[optB88-vdW//rev-vdW-DF2] bond scission of adsorbed CH3 that gives CH2* and H* on molybdenum (110) (remark: not checked against measurements): reaction energy (each species adsorbed separately) = -0.21 eV
[RPBE//rev-vdW-DF2] the reaction SiH2OH* → SiH2* + OH* on Si-terminated Mo3Si(110) (remark: not checked against measurements): reaction energy (each species adsorbed separately) = 0.12 eV
[optB88-vdW//rev-vdW-DF2] bond scission of adsorbed CHNH that gives CNH* and H* on iridium (111) (remark: not checked against measurements): reaction energy (each species adsorbed separately) = 0.12 eV
[rev-vdW-DF2] splitting of chemisorbed CH3CHCHC into adsorbed CH3CCHC and a hydrogen adatom on Al-terminated θ-CuAl2(001) (remark: not checked against measurements; the surface itself rearranges): reaction energy (each species adsorbed separately) = 0.50 eV